First-principles data

r2SCAN+U predicts that HgHfV<sub>2</sub>O<sub>8</sub> in I-4 has a magnetic moment of 0.0 μ_B/atom.
r²SCAN gives NaCu<sub>5</sub>V<sub>2</sub>S<sub>8</sub> in P-42m a magnetic moment of 0.0 μ_B/atom.